Calculated properties

We ran r2SCAN-D4//PBE0-D3(BJ) on the gas-phase reaction P(OtBu)3 + H2O → P(OH)(OtBu)2 + tBuOH (remark: not checked against measurements; the barrier from the reactants' complex may be much higher) and found that its enthalpy of activation at 298 K (one step, relative to separated reactants) is 154.4 kJ mol⁻¹.